Computed values

* SiH$_2$I$_2$ on the 2×1 Ge(100) surface, each dimer half OH- and half H-terminated, with the OH ends all on one side of the row, molecular adsorption, coverage 0.78 nm⁻²: r2SCAN+rVV10 (remark: at best metastable, as a reacted form is lower in r2SCAN+rVV10) shortest Si_ads–O_surf bond distance 1.93 Å, shortest O-H···I hydrogen bond length, from surface H to acceptor I 2.67 Å, largest change in I–Si bond distance upon adsorption 0.175 Å, largest change in Si–H bond distance upon adsorption 0.007 Å